formula; symmetry; system; method; remark; result
trigonal cerium aluminum germanide CeAl2Ge2; P-3m1; neutral Ce monovacancy, periodic cell with 30 atoms; BEEF-vdW; -; largest spin moment on one atom 0.985 μB
Ba2Hf3O8; C2/m; -; AM05; doubtful; mean electron mass 0.75 m_e
(110)-oriented cubic intermetallic NbCo2Cu surface; Fm-3m; thickness t = 10.2 Å; r2SCAN; -; work function 4.6 eV
Mg3Y3Hg3TlIn2; Imm2; -; PBEsol; -; calculated band gap 0.0 eV
trigonal platinum arsenide PtAs; P-3m1; neutral As monovacancy, arsenic-rich, 36 atoms/cell; SevenNet-0 (machine-learned potential); -; defect formation energy 1.3 eV
hexagonal intermetallic PdAg3; P6_3/mmc; neutral Pd monovacancy, periodic cell with 24 atoms; LDA; -; density of states within about 0.4 eV of the Fermi level 0.284 states/eV per atom
tetragonal intermetallic Zr5Fe2Pd; I4/mcm; substitutional Mo impurity at the Fe site, on 1 of 8 sublattice sites; HSE06; -; substitution energy -0.4 eV
trigonal tantalum tungsten molybdenum carbide TaWMo2C4; P3m1; substitutional P impurity at the C site (next to 3 Ta and 3 W), on 1 of 16 sublattice sites; r2SCAN+rVV10; -; density of states within about 0.4 eV of the Fermi level 0.305 states/eV per atom